DFT results

tetragonal Cu2Ta3 (I4/mmm, No. 139), neutral V_Cu defect, supercell of 25 atoms by DFT-PBEsol => density of states N(E) averaged over approximately EF ± 0.4 eV 0.588 states/eV per atom
hexagonal ZrTe (P-6m2, No. 187), Mn_Zr defect, sublattice concentration 1/18 by DFT (r2SCAN) => density of states N(E) averaged over approximately EF ± 0.4 eV 0.311 states/eV per atom, spin polarisation in the vicinity of the Fermi level 18.03 %, total spin magnetic moment of the cell 3.763 μ_B, maximum spin magnetic moment on a single atom 4.305 μ_B